DFT results

crystal; space group; system; method; remark; result
wurtzite AlN; #186; O_N, charge state +1, free-carrier scattering neglected, defect concentration 1 × 10²⁰ cm⁻³, directionally averaged; PBEsol (partly with r2SCAN force constants) + T-matrix and Boltzmann transport; the same calculation in r2SCAN missed its lab check on dopants that give free carriers; LTC at 300 K with the defect modelled solely by its mass difference ΔM 312 W/m-K
MeSH adsorbed on W(110), with half a layer of O in threefold hollows (2×1); -; non-dissociative adsorption, θ = 0.88 nm⁻²; rev-vdW-DF2; at best metastable, as a reacted form is lower in r2SCAN+rVV10; shortest bond from adsorbate S to surface W 2.46 Å
neutral K atom interacting with a neutral Ca atom in vacuum; -; head-on impact, CM-frame energies, lowest electronic state obtained; scalar-relativistic Hartree-Fock; not checked against measurements; "internuclear separation at closest approach for E = 1000 eV 0.4751 Å; internuclear separation at closest approach for E = 3000 eV 0.3084 Å"
gas-phase dissociative ionization e⁻ + PH2(OEt) → PH(OEt)⁺ + H + 2 e⁻; -; -; ωB97M-V//ωB97X-D3(BJ); not checked against measurements; thermodynamic threshold energy at 0 K 10.91 eV
clean Mo(110) surface; -; "reaction BuSH → C4H9S* + H* (by C-H scission; BuSH = butanethiol), supercell area of 1.12 nm²"; r2SCAN+rVV10; -; "net Bader charge of the reacting Mo atom at the TS 0.21 e; net Bader charge of the reacting C atom at the TS -0.26 e; net Bader charge of the reacting H atom at the TS -0.11 e"
2×1-reconstructed (001) face of Si0.25Ge0.75 otherwise covered with hydrogen; -; "band of the Si-Si stretch of SiH3 bonded to Si (mixed with the motion of the slab's own bonds; 2 modes per cell) at the reacting site after the step Si2H6(g) → SiH3* + SiH3* (at the two atoms of one dimer (bare Si and bare Si)), simulation cell of 2.5 nm²"; rev-vdW-DF2; the product may have lower forms; harmonic vibrational frequency (intensity-weighted average) 449 1/cm
bixbyite In2O3; -; Fe_In, In site, CN = 6 (O), d_avg = 2.19 Å, M = 4 μB (q = +1), 5 μB (q = 0); DD-r2SCAN; -; "trap level E_t − E_v (0/+) 0.95 eV; trap depth E_c − E_t (0/+) 2.57 eV"
Zn-Si co-doped wurtzite AlN with 16.7% Zn and 16.7% Si on the cation sites; -; zero stress, single Al32Zn8Si8N48 SQS, lowest-energy unconstrained switching path found, 48 f.u. reversed; HSE06 on r2SCAN+rVV10 geometries; -; calculated VBM–CBM gap (at the transition state) 3.66 eV
cubic BN; -; V_N-V_B complex, charge -1, spin 1/2, about Cs symmetry, nucleus: B with 4 N at 1.47 to 1.59 Å, 3.05 Å from the atom with the most spin, mean of 2 alike; r2SCAN on HSE06 geometries; -; "e²qQ/h for ¹¹B -1.30 MHz; site spin magnetisation (Voronoi-cell integration) -0.003 electrons"
gaseous In(MeCp)Me2; -; name: dimethyl(methylcyclopentadienyl)indium; binary-encounter-Bethe (BEB) theory on Hartree-Fock orbitals with an ωB97M-V threshold; not checked against measurements; "50 eV total electron ionisation (EI) cross-section 22.7 Å²; 70 eV total electron ionisation (EI) cross-section 23.9 Å²; 100 eV total electron ionisation (EI) cross-section 23.2 Å²; 200 eV total electron ionisation (EI) cross-section 18.5 Å²; 500 eV total electron ionisation (EI) cross-section 10.9 Å²; 1000 eV total electron ionisation (EI) cross-section 6.65 Å²"
neutral Ne atom interacting with a neutral Cr atom in vacuum; -; lowest state identified, spin-unrestricted SCF; scalar-relativistic r2SCAN; -; "⟨S²⟩(R = 0.125 Å) 2.14; ⟨S²⟩(R = 0.15 Å) 6.00; ⟨S²⟩(R = 0.2 Å) 2.01; ⟨S²⟩(R = 0.25 Å) 2.00; ⟨S²⟩(R = 0.3 Å) 2.01; ⟨S²⟩(R = 0.35 Å) 2.04"
a-InZnO (In:Zn = 1:2); -; "In atom (neighbours O at 2.08, 2.09, 2.11, 2.17 and 2.20 Å; nearest metal Zn at 3.05 Å; 4.82 Å from the defect) at an O vacancy (charge +1; the missing O was bonded to 2 In and 2 Zn; nearest metals In at 2.0 Å, Zn at 2.3 Å, Zn at 2.5 Å, In at 2.7 Å and Zn at 3.2 Å)"; HSE06 on r2SCAN geometries; "a learned potential made the glass; it may ionize in a larger cell; this form is never the stable one in HSE06"; "site-projected s spin magnetisation (PAW sphere) 0.002 electrons; l = 1 projected spin population in the atom's PAW augmentation sphere 0.001 electrons; n_d↑ − n_d↓ in the atom's PAW sphere 0.001 electrons"
neutral F atom interacting with a neutral Ar atom in vacuum; -; Φ = V/V_C, with V_C the bare-nucleus Coulomb repulsion, lowest electronic state found; scalar-relativistic r2SCAN; not checked against measurements; V(r)/[Z₁Z₂e²/(4πε₀r)] at a separation of 2.4 Å -9.69e-05
gaseous 1-isopropylcyclopentadiene (iPrCpH); -; C atom (bonded to 3 C), gas phase, single molecule; r2SCAN ΔSCF on r2SCAN+rVV10 geometries; -; "C 1s photoelectron peak position on a vacuum-referenced binding-energy scale calibrated with one experimental line 289.80 eV; C 1s binding energy shift relative to C bonded to 4 H in gas-phase CH4 -1.04 eV; initial-state component of the C 1s binding energy shift with respect to C coordinated by 4 H atoms in gaseous CH4 0.57 eV; final-state term of ΔBE(C 1s) vs. gas-phase CH4 (reference C bonded to 4 H) -1.61 eV"
HF adsorbed on Si-terminated C54-TiSi2(111); -; -; optB88-vdW//rev-vdW-DF2; the same calculation in rev-vdW-DF2 missed its lab check; adsorption energy ΔE_ads (exothermic negative) -0.22 eV
PCl3 on α-cristobalite SiO2(101) with 4.9 single silanols per nm²; -; non-dissociative adsorption, θ = 0.61 nm⁻²; RPBE-D3//r2SCAN+rVV10; the same calculation in r2SCAN+rVV10 missed its lab check; adsorbate binding energy E_b (more negative = stronger binding) -0.38 eV
Al(dmap)(CH3)2 adsorbed on Al/Ni-terminated NiAl(110); -; dmap: 1-dimethylamino-2-propoxide; r2SCAN+rVV10//rev-vdW-DF2; the same calculation in rev-vdW-DF2 missed its lab check; "adsorption energy ΔE_ads (exothermic negative) -1.53 eV; formation energy w.r.t. Al(s) + CH4(g) + H2O(g) + NH3(g) + H2(g) 3.25 eV"
gas-phase reaction AlCl3(PMe3) → AlCl3 + PMe3; -; -; a collision-limit estimate on ωB97M(2)//PBE0-D3(BJ); not checked against measurements; "log10 of the upper-bound first-order rate constant (s⁻¹) in the high-pressure limit at 200 °C 1.8; log10 of the upper-bound first-order rate constant (s⁻¹) in the high-pressure limit at 300 °C 4.7; log10 of the upper-bound first-order rate constant (s⁻¹) in the high-pressure limit at 400 °C 6.8"
a-Si4O5N2; -; one Cl2 molecule, at the minimum-energy site of one simulation cell, centre 2.42 Å from the closest atom of the guest-free glass, closest contact Cl···O = 2.84 Å; PBE0-D3(BJ) on r2SCAN+rVV10 geometries; "not checked against measurements; a learned potential made the glass; for the intact gas, which may also react with the glass"; gas insertion energy E_ins (w.r.t. the free gas, negative for binding) -0.12 eV
anatase TiO2; I41/amd; interstitial B, in the lowest form on its migration path; r2SCAN meta-GGA; not checked against measurements; "lowest principal value of the elastic dipole tensor for q = +3, E_F = E_VBM (positive = expansive) 9.1 eV; elastic dipole P_mid (intermediate eigenvalue, positive for outward expansion of the crystal), charge +3, E_F = VBM 10.9 eV; maximum eigenvalue of the elastic dipole tensor P_ij for q = +3 and E_F = E_VBM (positive = expansive) 11.3 eV"
the gas-phase ion-pair formation e⁻ + Te(NMe2) → Te⁻ + NMe2⁺ + e⁻; -; -; ωB97M-V//ωB97X-D3(BJ); "not checked against measurements; a ground state's spin is unsure; the ion is taken intact, though it has a lower isomer"; thermodynamic threshold energy at 0 K 8.75 eV
substitutional Nb atom occupying the Li site at the (11-20) wall between 180° domains in R3c LiNbO3; -; wall of Y type, charge +4, defect at (0.25, 0.25, 0.25) in the non-polar parent phase's rhombohedral cell, coverage of one defect per 82 Å² of wall; r2SCAN+rVV10; "not checked against measurements; uncorrected for its images' field, which can attract the wall"; abs(ΔE) between the two domains 0.001 eV
the reaction RhH(CO)2* + H* → Rh(CO)2* + H2* on Rh(111); -; -; RPBE//rev-vdW-DF2; the barrier may be too low, as DFT didn't follow the whole path; activation barrier with respect to the separately adsorbed reactants 0.65 eV
(Sc, P)-codoped t-Hf0.5Zr0.5O2 (P42/nmc) with dopants on 3.12% and 3.12% of cation sites, respectively; -; no applied stress, one SQS realization with cell contents Hf15Zr15ScPO64; HSE06 hybrid DFT; not checked against measurements; "shortest lattice parameter of the pseudocubic cell 5.065 Å; b_pc (a_pc ≤ b_pc ≤ c_pc) 5.066 Å; longest pseudocubic lattice parameter 5.184 Å"